PtPd<sub>2</sub> in I4/mmm (-2% uniaxial strain along [100]) was studied in PBE, where its computed electronic band gap equals 0.00 eV. SrCaRu<sub>2</sub>O<sub>6</sub> in I-42m (+3% biaxial strain in the (001) plane, other dimensions held) was studied in PBEsol, where its DOS near E<sub>F</sub> (about ±0.2 eV) equals 0.720 states/eV per atom, its spin polarization P close to the Fermi level equals -21.71 %, its max. atomic spin moment m<sub>s</sub> equals 1.004 μ_B, its strain energy per atom equals 23.46 meV per atom and its average in-plane stress (tensile positive) equals 10.18 GPa. ordered Ta<sub>0.4</sub>Nb<sub>0.6</sub>P in C2/m was studied in PBEsol, where its mean atomic volume equals 15.9 Å³ per atom. ScAlNb<sub>2</sub>O<sub>8</sub> in C222 (+3.6% biaxial strain in the (010) plane) was studied in PBEsol, where its computed direct gap E<sub>g</sub>,dir equals 1.847 eV. Nb<sub>2</sub>RuPt in P4/mmm was studied in r2SCAN, where its mean carrier speed at the Fermi energy equals 4.547 10⁵ m/s. Hf<sub>2</sub>Nb<sub>3</sub>N<sub>5</sub> in R-3m was studied in PET-OMat-S (machine-learned potential), where its bulk modulus B equals 271 GPa. TiMn2 in P63/mmc (+2% biaxial strain in the (0001) plane, other dimensions held) was studied in PBE, where its DOS near E<sub>F</sub> (about ±0.4 eV) equals 1.399 states/eV per atom, its strain energy per atom equals 14.64 meV per atom and its average in-plane stress (tensile positive) equals 9.038 GPa. InVCSn in P3m1 (at 0.5 GPa) was studied in PBEsol, where its DOS near E<sub>F</sub> (about ±0.2 eV) equals 0.658 states/eV per atom, its spin polarization P close to the Fermi level equals 33.66 % and its max. atomic spin moment m<sub>s</sub> equals 0.442 μ_B.